DFT results

Compound  Space group  System  Functional  Remark  Yttrium-89 principal hyperfine coupling closest to zero [MHz]  ⁸⁹Y HFC principal value (middle in magnitude) [MHz]  Yttrium-89 principal hyperfine coupling of greatest magnitude [MHz]
cubic Y2O3  Ia-3  Cl on O's site, charge 0, spin 1/2, about C1 symmetry, nucleus: Y with 6 O at 2.23 to 2.37 Å, 3.54 Å from the atom with the most spin  HSE06  hardly checked against measurements for such a metal; the orbital term is left out, and may be large; the isotropic part lacks core polarization  -21.5  -22.7  -31.6